Cs2MgSi in Cmcm was studied in PBEsol+D3(BJ) (remark: doubtful: the gap is so narrow that the bands may be inverted), where its harmonic mean of the directional hole effective masses equals 0.741 m_e.
Within rev-vdW-DF2, InGa7Se5S3 in P3m1 is found to have a harmonic mean of the directional hole effective masses of 0.264 m_e.
C11H15CuCl2N2O2 in P1 (external pressure of 4 GPa) was studied in r2SCAN+D3(BJ) (remark: doubtful), where its harmonic mean of the directional hole effective masses equals 3.288 m_e.
C14H12N2Se4 in P-1 (external pressure of 2 GPa) was studied in r2SCAN+D3(BJ) (remark: doubtful), where its harmonic mean of the directional hole effective masses equals 2.113 m_e.
Within LDA, F6LiNaTi in P312 (remark: doubtful) is found to have a harmonic mean of the directional hole effective masses of 2.063 m_e.
Within r2SCAN+D3(BJ), SnHfBr6 in C2/m (remark: doubtful) is found to have a harmonic mean of the directional hole effective masses of 0.448 m_e.
Rb2PbBr2I2 in I4/mmm was studied in vdW-DF3-opt2, where its harmonic mean of the directional hole effective masses equals 0.305 m_e, its shear modulus (VRH average) equals 5.40 GPa, its VRH Young's modulus equals 14.52 GPa, its elastic stiffness constant C11 equals 40.47 GPa and its elastic stiffness constant C12 equals 4.29 GPa.
Ag3C6CdKN6 in P312 (+0.5% (0001) biaxial strain) was studied in PBEsol, where its harmonic mean of the directional hole effective masses equals 0.820 m_e, its strain energy Es equals -0.031 meV atom⁻¹ and its average in-plane stress (tensile positive) equals 0.062 GPa.
Within PBEsol, AgGaTe4Zn2 in I-42m is found to have a harmonic mean of the directional hole effective masses of 0.164 m_e.
Within BEEF-vdW, ordered Cu2ZnSi0.5Ge0.5S4 in C2 (uniaxial strain ε = +3% along [010]) is found to have a harmonic mean of the directional hole effective masses of 0.778 m_e.
kyanite (Al2O5Si) (uniaxial strain ε = +3% along [010]) was studied in r2SCAN, where its harmonic mean of the directional hole effective masses equals 2.892 m_e, its strain energy Es equals 8.048 meV atom⁻¹ and its uniaxial stress σ (positive in tension) equals 9.575 GPa.
Within PBEsol, A-type yttrium oxide (uniaxial strain ε = -3% along [11-20]) is found to have a harmonic mean of the directional hole effective masses of 0.879 m_e, a strain energy Es of 3.280 meV atom⁻¹ and a uniaxial stress σ (positive in tension) of -2.594 GPa.
C6H5N3OTe in P2_1 (external pressure of 6 GPa) was studied in N12 (remark: doubtful), where its harmonic mean of the directional hole effective masses equals 2.089 m_e.
Within r2SCAN, Br2Cl4K2S in I4/mmm is found to have a harmonic mean of the directional hole effective masses of 1.349 m_e.
Within optB88-vdW, C28H10F8Se4 in P2_1/c (at the lattice parameters of C28H10F8S4) (remark: doubtful) is found to have a harmonic mean of the directional hole effective masses of 1.858 m_e.
LuO4Sb in I4_1/amd was studied in MS-PBEl (remark: doubtful), where its harmonic mean of the directional hole effective masses equals 0.944 m_e.